Q: What does hybrid DFT (HSE06) give for O_i near the a-Al₂O₃/a-InGa₃Zn₂O₈ interface (3.6 Å into the amorphous Al2O3 from interface 1, bonded to 1 Al + 1 O at charge +1, bonded to 4 Al at charge -2) (remark: one site in one model; a metastable level; this method missed its lab check)?
A: The E(0/-1) − E_V, with E_V of amorphous InGa₃Zn₂O₈ is 2.26 eV, the separation between the amorphous InGa₃Zn₂O₈ conduction-band edge and the 0/-1 trap level, E_C − E_t is 0.60 eV, the E(0/-1) − E_V, with E_V of amorphous Al₂O₃ is 1.94 eV, the separation between the amorphous Al₂O₃ conduction-band edge and the 0/-1 trap level, E_C − E_t is 3.50 eV, the E(-1/-2) − E_V, with E_V of amorphous InGa₃Zn₂O₈ is 2.06 eV and the separation between the amorphous InGa₃Zn₂O₈ conduction-band edge and the -1/-2 trap level, E_C − E_t is 0.80 eV.